With PBEsol, we obtain for the (001) surface of scheelite-type RbTcO4 (I41/a) (13.1 Å film) an ionization energy of 7.50 eV.